Calculated properties

When sulfur interstitial migration in aluminum nitride (path: the lowest for long-range travel within one plane, charge -2) is calculated with HSE06 hybrid DFT (remark: depends on the cell's size; a rival form or path lies close; not checked against measurements), the ΔVm (> 0 if the migration barrier rises under compression) is 6.1 Å^3, the biaxial strain sensitivity of the activation energy for migration, (001) plane, tension positive is 128 meV/%, the lowest (signed) strain coefficient of the migration energy among orientations, under uniaxial tension along [100] is 9 meV/% and the maximum strain derivative of the migration barrier over orientations, uniaxial stress along [100] (tensile strain positive) is 74 meV/%.